DFT results

ωB97M-V//ωB97X-D3(BJ) gives the gas-phase dissociative electron attachment e⁻ + Hf(SH)3 → Hf(SH)2 + SH⁻ (remark: not checked against measurements) a thermochemical threshold energy at 0 K of 1.53 eV.

B2GP-PLYP-D3(BJ)//ωB97X-D3(BJ) gives the dissociative attachment process e + SeOCl2 → Cl⁻ + SeOCl in the gas phase (remark: not checked against measurements) a thermochemical threshold energy at 0 K of -1.33 eV.

ωB97M-V//ωB97X-D3(BJ) predicts that the gas-phase dissociative electron attachment e⁻ + BCl2(StBu) → BCl(StBu)⁻ + Cl (remark: not checked against measurements) has a thermochemical threshold energy at 0 K of 3.89 eV.

PBE0-D3(BJ)//ωB97X-D3(BJ) predicts that the gas-phase dissociative electron attachment e⁻ + BH2(OMe) → BH(OMe)⁻ + H (remark: not checked against measurements) has a thermochemical threshold energy at 0 K of 4.26 eV.

B2GP-PLYP-D3(BJ)//ωB97X-D3(BJ) predicts that the gas-phase dissociative electron attachment e⁻ + OsMe3 → OsMe2 + CH3⁻ (remark: not checked against measurements) has a thermochemical threshold energy at 0 K of 2.67 eV.

PBE0-D3(BJ)//ωB97X-D3(BJ) gives the gas-phase dissociative ionization e⁻ + PO(OMe)2 → PO(OMe)⁺ + OCH3 + 2 e⁻ (remark: not checked against measurements) a thermochemical threshold energy at 0 K of 12.23 eV.

r2SCAN-D4//ωB97X-D3(BJ) gives dissociative ionization of gaseous Pt(PF3) to Pt + PF3⁺ + 2 e⁻ by electron impact (remark: not checked against measurements; includes a large, rough spin-orbit shift; a ground state's spin is unsure) a thermochemical threshold energy at 0 K of 14.25 eV.

CCSD(T)//ωB97X-D3(BJ) gives the InBr⁺ + Cl + 2e⁻ channel in electron ionization of gaseous InClBr (remark: not checked against measurements) a thermochemical threshold energy at 0 K of 11.09 eV.

PBE0-D3(BJ)//ωB97X-D3(BJ) predicts that the gas-phase dissociative ionization e⁻ + SMe → H2CS + H⁺ + 2 e⁻ (parent molecule: methanethiyl radical) (remark: not checked against measurements) has a thermochemical threshold energy at 0 K of 15.96 eV.

PBE0-D3(BJ)//ωB97X-D3(BJ) predicts that B⁺ production in the gas phase through e⁻ + BI → B⁺ + I + 2e⁻ (remark: not checked against measurements) has a thermochemical threshold energy at 0 K of 12.12 eV.

B2GP-PLYP-D3(BJ)//ωB97X-D3(BJ) gives the gas-phase dissociative electron attachment e⁻ + Ru(allyl)2(CO)2 → Ru(allyl)(CO)2 + allyl⁻ (remark: not checked against measurements) a thermochemical threshold energy at 0 K of 2.23 eV.

ωB97M-V//ωB97X-D3(BJ) predicts that the gas-phase dissociative electron attachment e⁻ + IrCp(CO)(NMe3) → Ir(CO)(NMe3) + Cp⁻ (remark: not checked against measurements) has a thermochemical threshold energy at 0 K of 1.24 eV.

ωB97M-V//ωB97X-D3(BJ) gives the electron-induced cleavage of a free HfF(NH2) molecule into neutral HfF, the NH2⁺ fragment ion and 2 outgoing electrons (remark: not checked against measurements; the spin-orbit correction may lower a closed shell slightly too much) a thermochemical threshold energy at 0 K of 15.49 eV.

ωB97M-V//ωB97X-D3(BJ) predicts that Cl⁺ fragment ion production via e⁻ + SiCl(NCO) → Si(NCO) + Cl⁺ + 2e⁻ in the gas phase (remark: not checked against measurements) has a thermochemical threshold energy at 0 K of 17.52 eV.

r2SCAN-D4//ωB97X-D3(BJ) gives the gas-phase dissociative ionization e⁻ + GeCl3(OCH2CF3) → GeCl2(OCH2CF3) + Cl⁺ + 2 e⁻ (remark: not checked against measurements) a thermochemical threshold energy at 0 K of 16.73 eV.

ωB97M-V//ωB97X-D3(BJ) gives the gas-phase electron-impact dissociative ionization ZnBr + e⁻ → Br⁺ + Zn + 2e⁻ (remark: not checked against measurements) a thermochemical threshold energy at 0 K of 13.26 eV.